Simulation summary

At the DD-RSH-CAM level, Au replacing Zr (Au_Zr) in orthorhombic hafnium zirconium oxide HfZrO₄ (Cmmm) shows a ZPL energy for hole capture by the -2 charge state of 3.25 eV, a lattice relaxation energy for hole capture by the -2 charge state of 1.44 eV, an average phonon energy ⟨ħω⟩ for hole trapping at a defect of charge -2 of 67 meV, a Huang–Rhys factor S (lower bound, hole capture, q = -2) of 21.7, a classical energy barrier for hole capture by multiphonon emission at charge -2 of 0.57 eV and a luminescence peak if a centre of charge -2 captures a hole radiatively of 1.81 eV.

At the DD-RSH-CAM level, W replacing C (W_C) in 3C-SiC (F4̄3m) shows a ZPL energy for hole capture by the +1 charge state of 1.50 eV, a lattice relaxation energy for hole capture by the +1 charge state of 0.35 eV, an average phonon energy ⟨ħω⟩ for hole trapping at a defect of charge +1 of 67 meV, a Huang–Rhys factor S (lower bound, hole capture, q = +1) of 5.2, a classical energy barrier for hole capture by multiphonon emission at charge +1 of 0.92 eV and a luminescence peak if a centre of charge +1 captures a hole radiatively of 1.14 eV.